{"formula": "Ti4MoWAl6", "sg": "C2/m", "xc": "DFT (PBEsol)", "bulk modulus [GPa]": 142}